DFT results

Formula & System & Theory & Remark & Harmonic normal-mode frequency [cm⁻¹] & Vibrational wavenumber in the harmonic approximation with hydrogen exchanged for deuterium [cm⁻¹] \\
\hline
hydroxylated (101) face of α-cristobalite SiO2 with 4.9 OH nm⁻² present as single silanols & band of the O-H stretch of OH bonded to Si (mixed with the O-H stretch of weakly hydrogen-bonded OH bonded to Si; the lower in wavenumber of 2 such; one mode per cell) at the reacting site before the step La-O-H* + HfCl4 → La-O-HfCl3* + HCl (earlier: LaCp3 binds at O-H and loses Cp as CpH, then H2O replaces the grafted group's Cp with OH, releasing CpH (twice)), lateral cell size 1.6 nm² & r2SCAN+rVV10 & such values missed their lab check in r2SCAN+rVV10; other bonds also changed, which the equation doesn't show & 3763 & 2741 \\